Computed values

[r2SCAN+rVV10] tetragonal perovskite potassium chromium trifluoride: energy separation between spin-up and spin-down conduction band minima = 0.00 eV
[DFT (r2SCAN)] CoNi4O8P (I-4m2, no. 119): energy separation between spin-up and spin-down conduction band minima = 1.30 eV
[r2SCAN+rVV10] Mn5Fe2S8 (I-4m2): energy separation between spin-up and spin-down conduction band minima = 1.01 eV
[r2SCAN+U] α-sodium ferrite: energy separation between spin-up and spin-down conduction band minima = 0.00 eV
[r2SCAN+rVV10] Br6Fe2V (P2/m, no. 10): energy separation between spin-up and spin-down conduction band minima = 1.35 eV
[DFT (r2SCAN)] K2MnBr6 (I4/m): energy separation between spin-up and spin-down conduction band minima = 0.00 eV
[r2SCAN+rVV10] tricobalt tellurate (R3, no. 146): energy separation between spin-up and spin-down conduction band minima = 0.21 eV
[DFT (r2SCAN)] As2NiO6 (P-31m, no. 162): energy separation between spin-up and spin-down conduction band minima = 0.00 eV
[r2SCAN+rVV10] FeLiO4Si (I-4, no. 82): energy separation between spin-up and spin-down conduction band minima = 0.00 eV
[r2SCAN+rVV10] Mn5Fe2Se8 (I-4m2): energy separation between spin-up and spin-down conduction band minima = 0.91 eV
[r2SCAN+U] Cr2F7 (C2/c, no. 15): energy separation between spin-up and spin-down conduction band minima = 0.00 eV
[r2SCAN+U] F8V3 (C2/m, no. 12): energy separation between spin-up and spin-down conduction band minima = 1.92 eV
[r2SCAN+rVV10] LuCrSe3 (Pnma): energy separation between spin-up and spin-down conduction band minima = 0.00 eV
[DFT (r2SCAN)] Al2CrSe4 (I-4, no. 82): energy separation between spin-up and spin-down conduction band minima = 1.57 eV
[DFT (r2SCAN)] IrNiO6Sr2 (R-3, no. 148): energy separation between spin-up and spin-down conduction band minima = 0.00 eV